* tetragonal TiRu3RhAl3 [#99], point defect Hf_Ti, substituted fraction x = 1/4: DFT (r2SCAN) (remark: doubtful) energy of substitution 0.34 eV
* monoclinic ordered Mg0.25Hg0.25Zn0.5Se0.75S0.25 [#8]: DFT (PBEsol) heat of formation -0.70 eV atom⁻¹
* In2Ga3P3S3 [Pm], neutral Ga vacancy (next to 3 P and 1 S), 33-atom cell, from the pure elements: DFT (r2SCAN) formation energy 4.37 eV
* Sn3PtS5Se3 [Pm], Te substituting for S (site 1 of 5), 1 in 10: r2SCAN+D3(BJ) energy of substitution 0.91 eV